Calculated properties

Te₄TiZn in P2/m, no. 10 / DFT (LDA) / calculated energy gap 0.00 eV
BaSrMgReO6 in F-43m, +1.5% uniaxial strain along [001], other dimensions held / PW91 / calculated energy gap 0.00 eV
Al4P2AsSb in Pmm2, +3% uniaxial strain along [001], other dimensions held / DFT (LDA) / calculated energy gap 0.40 eV
Hf₂O₇Sr₃ in I4/mmm, no. 139, constrained to the Sr₃Ti₂O₇ lattice / DFT-r2SCAN / calculated energy gap 4.55 eV